Simulation summary

r²SCAN+SOC predicts that CaMnInCl5 (No. 15) has an orbital moment μL of Mn for spins parallel to [1 0 −0.15] of 0.005 Bohr magnetons and a m_orb(Mn) for M ∥ b of 0.005 Bohr magnetons. r²SCAN+rVV10 shifted to the HSE06 gap predicts that SnSiTe3 (No. 12) has a 589 nm absorption coefficient due to k-conserving transitions of 22 per μm. DFT-r2SCAN gives SrBi2Al2O7 (No. 155) a root-mean-square displacement of Sr along one axis at 298 K of 0.098 Å, a root-mean-square displacement of Bi along one axis at 298 K of 0.097 Å, a root-mean-square displacement of Al along one axis at 298 K of 0.091 Å and a root-mean-square displacement of O along one axis at 298 K of 0.126 Å. DFT-r2SCAN gives Pd2AuZn3 (No. 123) a size of the Au NMR quadrupolar coupling CQ of 103 MHz and a highest nuclear quadrupole resonance frequency of gold of 51.3 MHz. r²SCAN+SOC predicts that Ga2AlSb3 (No. 119) (remark: The undoped crystal's own electrons and holes change the coefficient by 10 μV/K or more up to 10¹⁹ per cm³ at 900 K, and the second set's often at heavier doping and lower temperature too. Those values hang on the gap, and on giving electrons and holes the same relaxation time. r2SCAN usually makes a gap too narrow. HSE06 gives these bands a gap of 0.96 eV) has an intrinsic a-axis thermopower at room temperature of -661 uV/K. DFT-r2SCAN predicts that NiAs2O (No. 12) has a bare plasma frequency ωpl of 1.88 eV, a root-mean-square Fermi velocity of 3.14 ×10⁵ m/s, a λ × ρ0 of 48.6 ×10⁻¹⁶ Ω m², a lowest free-carrier plasma energy of 1.38 eV, a maximum plasma frequency of 2.09 eV and a figure of merit ρλ along the optimal transport axis of 37.6 ×10⁻¹⁶ Ω m². DFT-r2SCAN predicts that SrCa2Ge (Cmcm) has a maximum ρλ over the transport axes of 232 ×10⁻¹⁶ Ω m² and a degree of transport spin polarisation of 45 %. r²SCAN+rVV10 gives C18H10FeN6Pd (No. 58) an average H Bader charge of 0.10 e. r²SCAN+rVV10 predicts that IrTe7Cl7 (No. 2) has an Ir-site Vzz of -4.16 ×10²¹ V/m², an asymmetry parameter η of the Ir EFG tensor of 0.47, a size of the Ir NMR quadrupolar coupling CQ of 82.2 MHz and a highest nuclear quadrupole resonance frequency of iridium of 42.6 MHz. DFT-r2SCAN gives Au-197 Mossbauer data on SrAu4Ge2 (No. 12) an Au quadrupole splitting of -2.36 mm/s, an Au-site Vzz of -22.1 ×10²¹ V/m² and an asymmetry parameter η of the Au EFG tensor of 0.20. r²SCAN+rVV10 predicts that Au-197 Mossbauer data on ZnAu2SiTe4 (No. 121) has an Au quadrupole splitting of -0.51 mm/s, an Au-site Vzz of -4.83 ×10²¹ V/m² and an asymmetry parameter η of the Au EFG tensor of 0.00. r²SCAN with HSE06 band edges gives the ZrIr2/AlGaN2 (10-10) interface (remark: this method failed its lab check) an n-type barrier height of 1.99 eV and a p-type barrier height of 2.20 eV.